Ba₄SrZr₅O₁₅ [Cmmm, orthorhombic], (001)-plane biaxial strain: +2.25%; PBE; largest Zr–ligand distance in the first coordination shell: 2.169 Å; out-of-plane strain ε⊥ for the (001) orientation: -1.102 %